First-principles data

At the HSE06 hybrid DFT level, ScGaAl2N4 in Cmmm (+0.75% uniaxial strain along [100]) shows a lowest q = 0 optical phonon frequency ν_opt (minus sign if imaginary) of 179.3 cm⁻¹. According to MACE-MPA-0 (machine-learned potential), ZnCdSn₂O₆ in R3, no. 146 has an arithmetic mean of the Voigt and Reuss shear moduli of 69.61 GPa, a VRH Young's modulus of 182.5 GPa, a highest phonon frequency at q = 0 for the cell used in the calculation of 663.1 cm⁻¹, a ZnSnO₃–CdSnO₃ mixing energy (R3c endmembers as reference) of 9.427 meV/atom, a ν (Hill average) of 0.311 and a polycrystalline longitudinal elastic wave velocity vl of 6.066 km/s. According to MACE-MPA-0 (machine-learned potential), Gd₆Ga₂CO in Fm3̄m, no. 225 has a V/N of 22.7 A^3/atom. According to HSE12, FeSi-type chromium monogermanide (remark: doubtful) has a V/N of 16.6 A^3/atom. At the PET-MAD-S 1.6 (machine-learned potential) level, VNbCSn in P6̄m2, no. 187 shows a V/N of 14.7 A^3/atom. At the r2SCAN meta-GGA level, Mn₂AsPSe₈ in P1̄, no. 2 shows a net magnetization of 0.40 μ_B/atom. According to LAK, MgBeZn₄Te₆ in P3m1, no. 156 (remark: doubtful: it includes the strain energy of another functional's geometry) has an enthalpy of formation of -0.59 eV atom⁻¹. According to r2SCAN meta-GGA, Sc₂SSeH₂ in P3̄m1, no. 164 (remark: doubtful) has a static k value of 22.2. According to mBEEF, Ba₆MoWO₁₂ in R3̄, no. 148 has a V/N of 18.5 A^3/atom. At the r²SCAN+SOC level, YHfGe in P4/nmm, no. 129 shows a D(E) averaged from about 0.2 eV below to about 0.2 eV above EF of 0.658 states/eV per atom. At the r²SCAN+D3(BJ) level, Au₄Si in I4̄2m, no. 121 shows a D(E) averaged from about 0.2 eV below to about 0.2 eV above EF of 0.110 states/eV per atom. According to DFT (PBEsol), PtZn₂ in P3̄m1, no. 164 has a V/N of 14.3 A^3/atom.